formula; space group; system; method; result
AlCNb₂ MAX phase; -; -; r2SCAN+SOC; mean density of states in a window of roughly ±0.4 eV centred on EF 0.339 states/eV per atom
CoP₂Zr; P4/nmm, no. 129; -; DFT (PBEsol); mean density of states in a window of roughly ±0.4 eV centred on EF 0.623 states/eV per atom
Nb₂SSe₇Ta₂; Cm, no. 8; -; PBE+D3(BJ); mean density of states in a window of roughly ±0.4 eV centred on EF 0.498 states/eV per atom
2H-lanthanum dibromide; -; Ti_La defect, 1 in 8; PBE+D3(BJ); "mean density of states in a window of roughly ±0.4 eV centred on EF 0.570 states/eV per atom; spin polarisation in the vicinity of the Fermi level -10.40 %; total magnetic moment per cell 1.963 μ_B; largest local magnetic moment (spin contribution) 1.401 μ_B"
L12 Fe₃Pt; Pm3̄m, no. 221; Mn_Fe defect, 16.7% Mn; r2SCAN+rVV10; "mean density of states in a window of roughly ±0.4 eV centred on EF 0.719 states/eV per atom; spin polarisation in the vicinity of the Fermi level -57.79 %; total magnetic moment per cell 19.04 μ_B; largest local magnetic moment (spin contribution) 3.643 μ_B"
Mo₂S₈TaW; Pmm2, no. 25; I_S defect (next to 1 Mo and 2 W), 1 in 16; r2SCAN+SOC; mean density of states in a window of roughly ±0.4 eV centred on EF 0.247 states/eV per atom
C₄Nb₂TaTi; P2/m, no. 10; -; DFT (PBE); mean density of states in a window of roughly ±0.4 eV centred on EF 0.339 states/eV per atom
IrNi₃Si₄; Pm, no. 6; Si_Ir⁰ defect, 32-atom cell; DFT (PBE); mean density of states in a window of roughly ±0.4 eV centred on EF 0.349 states/eV per atom
HfZrGe2S2; P4mm; neutral S-on-Ge antisite, 24-atom cell; DFT (PBEsol); mean density of states in a window of roughly ±0.4 eV centred on EF 0.275 states/eV per atom
fluorite-type lutetium dihydride; -; F_H defect, 1 in 16; r2SCAN meta-GGA; mean density of states in a window of roughly ±0.4 eV centred on EF 0.198 states/eV per atom
HfTe₂ (hafnium ditelluride); P3̄m1, no. 164; -; PBE+D3(BJ); mean density of states in a window of roughly ±0.4 eV centred on EF 0.273 states/eV per atom
CoNiSi₃Ti; R3m, no. 160; Mo_Ti defect, under -1% of biaxial strain in the (0001) plane (on the ordered crystal's own axes), 1 in 4; LAK; mean density of states in a window of roughly ±0.4 eV centred on EF 0.213 states/eV per atom
Sr4Bi3; I-43d; In substituting for Bi, 16.7% In; r2SCAN meta-GGA; mean density of states in a window of roughly ±0.4 eV centred on EF 0.489 states/eV per atom
In₃La; Pm3̄m, no. 221; Sb_In defect, 16.7% Sb; DFT-LDA; mean density of states in a window of roughly ±0.4 eV centred on EF 0.534 states/eV per atom
Si₄TiZr; P2/c, no. 13; Oᵢ⁰ defect, 36-atom cell; r2SCAN meta-GGA; mean density of states in a window of roughly ±0.4 eV centred on EF 0.306 states/eV per atom
Fe₃MnNi₁₂; P4/mmm, no. 123; Co_Ni defect (site 2 of 5), 4.17% Co; r2SCAN meta-GGA; "mean density of states in a window of roughly ±0.4 eV centred on EF 0.539 states/eV per atom; spin polarisation in the vicinity of the Fermi level -46.45 %; total magnetic moment per cell 43.24 μ_B; largest local magnetic moment (spin contribution) 3.446 μ_B"